Computed values

According to r2SCAN, a periodically ordered alloy containing 1 Si_In per 8 In lattice sites in indium monophosphide (F-43m, No. 216) (neutral In7SiP8 cell of symmetry F-43m, in tension along [111], other stresses relaxed) has a Si-P bond length (most elongated bond of this type) under a tensile strain of 22.5% of 3.513 Å.